DFT-LDA gives Hg3STe2 [P3m1] (uniaxially strained by +1.5% along [0001]) a strain energy of 1.280 meV per atom and a uniaxial stress (+ tensile, − compressive) of 0.916 GPa.